First-principles data

Q: What does r²SCAN give for Ga₂Li₃Ni₃ [#47] (remark: without LO-TO splitting)?
A: The highest-frequency Γ mode without LO–TO splitting is 493 1/cm.

Q: What does HSE give for GaAuSr₂ [#38] (remark: without LO-TO splitting)?
A: The highest-frequency Γ mode without LO–TO splitting is 159 1/cm.

Q: What does rVV10 give for C₉H₉ClO₃ [#4] (remark: without LO-TO splitting)?
A: The highest-frequency Γ mode without LO–TO splitting is 3138 1/cm.

Task: estimate the rVV10 result for C₂₀H₈S₂ [#14] (under 1.5 GPa) (remark: without LO-TO splitting).
Answer: highest-frequency Γ mode without LO–TO splitting 3138 1/cm

Q: What does r²SCAN give for CoPd4Ni2Cu [P4mm] (remark: without LO-TO splitting)?
A: The highest-frequency Γ mode without LO–TO splitting is 244 1/cm.

Q: What does PET-MAD-S 1.6 (machine-learned potential) give for ZrPo [#194] (+1.5% [11̄00] uniaxial strain, lateral dimensions fixed) (remark: without LO-TO splitting)?
A: The highest-frequency Γ mode without LO–TO splitting is 161 1/cm.

Q: What does MACE-MPA-0 (machine-learned potential) give for Sc3BiSeO5 [P21/m] (remark: without LO-TO splitting)?
A: The highest-frequency Γ mode without LO–TO splitting is 624 1/cm.

Q: What does HSE give for Cd₈IrCu₃ [#221] (remark: without LO-TO splitting)?
A: The highest-frequency Γ mode without LO–TO splitting is 166 1/cm.

Q: What does MACE-MPA-0 (machine-learned potential) give for SmAgS₂ [#166] (remark: without LO-TO splitting)?
A: The highest-frequency Γ mode without LO–TO splitting is 254 1/cm.

Q: What does GGA-PBEsol give for HgPbSrO₂Cl₂ [#8] (remark: without LO-TO splitting)?
A: The highest-frequency Γ mode without LO–TO splitting is 584 1/cm.

Task: estimate the MACE-MPA-0 (machine-learned potential) result for CoNb₃ [#123] (remark: without LO-TO splitting).
Answer: highest-frequency Γ mode without LO–TO splitting 242 1/cm

Q: What does r2SCAN+D3(BJ) give for C₈H₇BrO₂ [#2] (under 8 GPa) (remark: without LO-TO splitting)?
A: The highest-frequency Γ mode without LO–TO splitting is 3278 1/cm.

Task: estimate the GGA-PBEsol result for Hf₂AgN₃ [#164] (remark: without LO-TO splitting).
Answer: highest-frequency Γ mode without LO–TO splitting 611 1/cm

Task: estimate the PET-OMat-S (machine-learned potential) result for CoIn3Ni4 [P4/mmm] (remark: without LO-TO splitting).
Answer: highest-frequency Γ mode without LO–TO splitting 238 1/cm

Q: What does SevenNet-l3i5+D3(BJ) (machine-learned potential) give for Al₂LaScO₆ [#164] (remark: without LO-TO splitting)?
A: The highest-frequency Γ mode without LO–TO splitting is 796 1/cm.

Task: estimate the rVV10 result for C₇H₇BrO₄ [#2] (remark: without LO-TO splitting).
Answer: highest-frequency Γ mode without LO–TO splitting 3451 1/cm